formula; space group; case; method; remark; result
ordered Hf₀.₅Zr₀.₅O₂; Pc, no. 7; nitrogen incorporated on the oxygen sublattice (NO), polar orthorhombic, layer-by-layer Hf/Zr ordering on (001), defect charge -1, O site (nearest neighbors: 2 Hf at 2.12–2.24 Å, 2 Zr at 2.15–2.26 Å); r2SCAN meta-GGA; -; "Bader effective charge of an individual O atom at a distance of 4.2 Å from the defect center -1.33 e; Bader effective charge of an individual O atom at a distance of 4.3 Å from the defect center -1.33 e"
amorphous In-Ga-Zn oxide (In:Ga:Zn = 1:4:1); -; "O atom (neighbours Ga at 1.86 Å (which has 5 O), Ga at 1.88 Å (3 O), In at 2.08 Å (5 O); 3.38 Å from the defect) at an O vacancy holding one H (charge 0; as H on metal; the missing O was bonded to 1 In, 1 Ga and 1 Zn; nearest metals Ga at 1.7 Å, In at 1.8 Å, Zn at 2.1 Å, Ga at 3.5 Å and Zn at 3.6 Å)"; r2SCAN meta-GGA; "a learned potential made the glass; it may ionize in a larger cell; this form is never the stable one in HSE06"; "N_s↑ − N_s↓ in the atom's PAW sphere 0.005 electrons; spin-up minus spin-down p occupancy of the atom's PAW sphere 0.037 electrons"
wurtzite AlN; P63mc; C on N's site next to a vacancy of Al, charge -1, spin 1/2, about Cs symmetry, nucleus: Al with 4 N at 1.86 to 1.89 Å, 1.89 Å from the atom with the most spin; HSE06 hybrid DFT; "this charge is never the stable one; the isotropic part lacks core polarization"; "smallest-magnitude principal component of A(²⁷Al) -22.3 MHz; principal ²⁷Al hyperfine coupling of second-largest magnitude -25.5 MHz; ²⁷Al principal hyperfine constant A_ii (largest in magnitude) -25.9 MHz"
reaction Ir(CH3C(O)CHC(CH2)O)(acac)2* → Ir(acac)2* + CH3C(O)CHC(CH2)O* on Al/Ir-terminated IrAl(110); -; acac: acetylacetonate; rev-vdW-DF2; "this method missed its lab check; the barrier may be far too high, as the path may not begin at the reactant's lowest pose; only an estimate, as no saddle converged"; forward activation barrier from the adsorbed reactant 0.50 eV
a-HfO₂ with a surface OH coverage of 6.7 per nm²; -; "reaction O-H* + Hf(MeCp)2Me(OMe) → O-Hf(MeCp)2(OMe)* + CH4 (Hf(MeCp)2Me(OMe) = methoxo(methyl)bis(methylcyclopentadienyl)hafnium) at a full inhibitor layer of (dimethylamino)trimethylsilane (bound by SiMe3(NMe2) + H* → SiC3H9* + C2H7N; 2.5 per nm²), less one molecule per cell,, 1.19 nm² surface unit cell, gas-phase pressure of 10 Pa"; transition-state theory on HSE06-D3(BJ)//r²SCAN+rVV10; "not checked against measurements; a spectator ligand has slipped on or left its metal; an unconfirmed saddle; one patch of a glass that a learned potential made; the separated products may be too high; with estimated vibrations"; "log₁₀ of the net reaction rate per surface site (s⁻¹) at 150 °C, side reactions ignored -7.8; log₁₀ of the net reaction rate per surface site (s⁻¹) at 250 °C, side reactions ignored -6.7; log₁₀ of the net reaction rate per surface site (s⁻¹) at 350 °C, side reactions ignored -6.3"
molybdenum; Im-3m, no. 229; random substitution of molybdenum by silicon, concentration of 12.0 per 100 host sites; DFT (PBEsol); -; "RMS atomic displacement from lattice sites 0.05 Å; largest principal strain against the perfect crystal at equal volume (in any cell, uncertain by up to 2 points) 0.3 %"
bare Cu(111) versus amorphous SiO2 with 4.1 Si-CH3 per nm²; -; initial uptake of HfCl4 with no inhibitor, precursor at 10 Pa; transition-state theory on r²SCAN+rVV10 (no better than guessing on published processes); "this method missed its lab check on sticking probabilities; first steps on ideal surfaces, not a film's selectivity; one patch of a glass that a learned potential made; the limits are for a further step that takes 1 s or no time; the slab may have a lower form; this approach missed its lab check on selectivity"; "lower limit of log10 of the uptake rate on Cu(111) over that on methylated SiO2 (150 °C) 14.1; lower limit of log10 of the uptake rate on Cu(111) over that on methylated SiO2 (250 °C) 9.0; lower limit of log10 of the uptake rate on Cu(111) over that on methylated SiO2 (350 °C) 5.6; upper limit of log10 of the uptake rate on Cu(111) over that on methylated SiO2 (150 °C) 17.1; upper limit of log10 of the uptake rate on Cu(111) over that on methylated SiO2 (250 °C) 14.5; upper limit of log10 of the uptake rate on Cu(111) over that on methylated SiO2 (350 °C) 12.8"
amorphous WO3 with 4.1 OH per nm² (a model of tungsten's native oxide); -; "reaction O-H* + Ru(tmm)(CO)3 → O-Ru(CO)3(tmm·H)* (Ru(tmm)(CO)3 = tricarbonyl(trimethylenemethane)ruthenium) at a full inhibitor layer of acetic acid (bound by AcOH + OH* → C2H3O2* + H2O; 3.4 per nm²), 1.46 nm² cell"; r²SCAN+rVV10; "an unconfirmed saddle; one patch of a glass that a learned potential made"; "Bader charge on the reacting O atom in the transition state -1.14 e; Bader charge on the reacting H atom in the transition state 0.41 e; Bader charge on the reacting Ru atom in the transition state 0.94 e; Bader charge on the reacting C atom in the transition state -0.28 e"
antipolar orthorhombic (Pbca) Hf0.5Zr0.5O2 with Ga on 6.25% of the cation sites and F on 3.12% of the anion sites; -; stress-free, one quasi-random Hf15Zr15Ga2O62F2 cell; r2SCAN meta-GGA; not checked against measurements; energy difference from the polar Pca2_1 phase, E − E(Pca2_1) 3.0 meV per formula unit
AlCl3 adsorbed on Si(100)-(2×1), with one F on each dimer atom; -; coverage 0.85 per nm², intact; ωB97M-V//r²SCAN+rVV10; "not checked against measurements; at best metastable, as a reacted form is lower in r2SCAN+rVV10"; adsorption energy relative to ½ Al₂Cl₆ -0.48 eV
hafnon (hafnium orthosilicate); -; tungsten interstitial (Wᵢ), Δμ_i = 0 for all elements, relative to the elemental phases; r²SCAN with HSE06 band edges; "a lower state may be missing; not checked against measurements"; "formation energy with the Fermi level at midgap 7.45 eV; preferred defect charge q with the electron chemical potential at mid-gap 2 e"
perovskite SrTiO₃ with 1 Y_Ti and 1 Nb_Ti substitutions in 4 formula units; -; stress-free P1 cell, most stable ordering found, pseudocubic frame with a ≤ b ≤ c, single-domain state at 0 K, strain held fixed; r²SCAN+rVV10 with PBEsol's Born charges and ε∞; "this method missed its lab check; the cell is polar, so this may be a frozen ferroelectric's response; omits the quantum motion that keeps real SrTiO3 non-polar"; "minimum principal static relative permittivity 32.1; intermediate principal static dielectric constant 40.5; maximum principal static relative permittivity 45.2"
amorphous InGaZnO₄ cooled from the melt at 3 K/ps; -; "H atom (of a hydroxyl; nearest O at 0.980 and 1.81 Å; its O has In at 2.12 Å (which has 6 O), In at 2.14 Å (6 O)) at interstitial H (charge +1; as a hydroxyl; nearest metals Ga at 2.5 Å, Ga at 2.5 Å, In at 2.7 Å, In at 2.7 Å and In at 3.0 Å)"; r2SCAN meta-GGA; "such values missed their lab check, which had only other elements; a learned potential made the glass"; "²H NMR quadrupolar coupling parameter C_Q 0.243 MHz; quadrupolar asymmetry parameter η_Q 0.05"
copper; Fm-3m, no. 225; cleavage fracture on a (111) plane decorated with Y_Cu substitutional defects, Y coverage 4.52 atoms nm⁻² or 1 per 4 primitive 1×1 cells, no net cell charge, cleavage through a 2.06 Å interlayer gap, Y on the relaxed free surface after separation; r2SCAN meta-GGA; -; "partial charge on yttrium from Bader analysis 1.55 e; shortest yttrium-copper distance 2.771 Å; height of yttrium relative to the outermost substrate atom 1.14 Å"
CH₂C(CH)OH* → CH₂C(CH)O* + H* on Ru(10-11); -; -; harmonic transition-state theory on optB88-vdW//rev-vdW-DF2; the same calculation in rev-vdW-DF2 missed its lab check on barriers; "log10 of the forward rate coefficient in s⁻¹ at 200 °C 6.7; log10 of the forward rate coefficient in s⁻¹ at 300 °C 7.8; log10 of the forward rate coefficient in s⁻¹ at 400 °C 8.6; log10(k_rev/s⁻¹) at 300 °C, per site at unit coverages 2.9"
rutile-type TiO₂(110) slab with 5.2 HBr per nm² adsorbed on its originally bare surface; -; 1.15 nm² supercell; rev-vdW-DF2//r²SCAN+rVV10; sensitive to the slab's thickness; modification-induced vacuum level shift, measured against the potential deep inside the slab 0.10 eV
am-Ga₂O₃; -; "Ga atom (neighbours O at 1.87, 2.01, 2.04 and 2.05 Å; H at 1.52 Å; nearest metal Ga at 3.10 Å; 1.52 Å from the defect) at an O vacancy holding two H (charge 0; as two H on metals; the missing O was bonded to 3 Ga; nearest metals Ga at 1.8 Å, Ga at 1.8 Å, Ga at 2.5 Å, Ga at 3.1 Å and Ga at 3.5 Å)"; HSE06 on r²SCAN geometries; "such values missed their lab check; a learned potential made the glass"; "C_Q(⁷¹Ga) -41.2 MHz; quadrupolar asymmetry parameter η_Q 0.47"
NiAl(110) (clean surface); -; "surface Al atom (bonded to 6 Ni and 3 Al, and to F and S of the adsorbate; 0.1 Å above the adsorbate-free surface's top heavy atom) beside reacted SF4 (split into S (on Al and Ni), 2 × F (on Al and Ni) and 2 × F (on Al)), coverage 1.08 × 10¹⁴ cm⁻²"; RPBE ΔSCF on r²SCAN+rVV10 geometries; "its lab check passed, but had no case like this; its calibration, in a metal, may not carry over; other products may be lower"; Al 2p3/2 core-level binding energy relative to E_F (calibrated against one experimental peak) 73.32 eV
N_Se in free-standing puckered monolayer SnSe; -; -; HSE06 hybrid DFT; not checked against measurements; E_form (neutral, N₂(g) and Se(s) reservoirs) 2.91 eV
TiCl₃* on Al-terminated Al₃Ti(110); -; -; r²SCAN+rVV10//rev-vdW-DF2; "the same calculation in rev-vdW-DF2 missed its lab check; may include the slab's own magnetism"; "adsorption energy, with more negative values meaning stronger binding -2.69 eV; E_form (ref. Ti(s), HCl(g), H₂(g)) -5.73 eV"
α-cristobalite SiO2(101) with 2.4 OSiMe3 and 2.4 OH per nm²; -; "band of the rock of CH3 bonded to Si (mixed with the antisymmetric Si-C stretch of CH3 bonded to Si; skeletal bend at Si bonded to three C and O; the 2nd highest in wavenumber of 3 such; 8 modes per cell), 1.6 nm² cell"; r²SCAN+rVV10; "such values missed their lab check in r2SCAN+rVV10; one of several forms of this termination"; "intensity-weighted band centre (harmonic) 765 cm-1; harmonic wavenumber with deuterium substituted for hydrogen 624 cm-1"
the gas-phase reaction GeH3Me → GeH3 + Me; -; -; PBE0-D3(BJ); -; "ΔH_diss(298 K) of the bond 319.9 kJ/mol; ΔS_rxn at 298 K and 1 bar 155 J/(mol K)"
O at the asymmetric 31° grain boundary (-5 -3 4)/(-3 2 1) in θ-CuAl2; -; minimum-energy arrangement found, solute density 3.63 atoms nm⁻²; r²SCAN + Landauer transport; "this method missed its lab check on pure metals' clean boundaries; the solute changed the boundary's structure"; "impurity-induced excess boundary resistance (resistance × area) 0.402 fΩ m²; resistance–area product (RA) 1.40 fΩ m²; average electron reflection coefficient, incident from the (-5 -3 4) grain 57.7 %; average electron reflection coefficient, incident from the (-3 2 1) grain 56.4 %; Landauer conductance per unit area 0.4070 ×10¹⁵ S/m²"
rock salt titanium mononitride; Fm-3m, no. 225; (001)-oriented single crystal, current direction [110], completely diffuse boundary scattering at the surfaces; r²SCAN + a Boltzmann size-effect model; "not checked against measurements; its bulk resistivity comes from a calculation that missed its lab check"; "electrical resistivity at T = 295 K for a square cross-section interconnect line with 5 nm width 28.3 uOhm cm; electrical resistivity at T = 295 K for a square cross-section interconnect line with 10 nm width 21.9 uOhm cm; electrical resistivity at T = 295 K for a square cross-section interconnect line with 20 nm width 19.0 uOhm cm"